DFT results

* unsupported 8-cation-layer Hf$_{0.5}$Zr$_{0.5}$O$_{2}$ (011) slab cleaved from the centrosymmetric orthorhombic Pbcn phase, Miller indices referred to a 4.9 × 5.7 × 5.2 Å cell, alternating Hf and Zr planes, 2 H$_{2}$O adsorbed per 38 Å² cell on each surface: r²SCAN+rVV10 (remark: not checked against measurements; it may have no barrier to the lower form; sensitive to the arrangement of H; only metastable) average metal–oxygen bond distance for O bonded to 2 cations on the side with the lower vacuum level 1.99 angstrom, mean Bader charge on O atoms coordinated by 2 cations on the lower-vacuum-level face -1.28 e, average metal–oxygen bond distance for O bonded to 3 cations on the side with the lower vacuum level 2.13 angstrom, mean Bader charge on O atoms coordinated by 3 cations on the lower-vacuum-level face -1.34 e, average bond distance d$_{avg}$ on the lower-vacuum-level face for OH coordinated by 1 cation 1.99 angstrom, average net Bader charge of OH with 1 cation neighbor at the lower-vacuum-level surface -0.66 e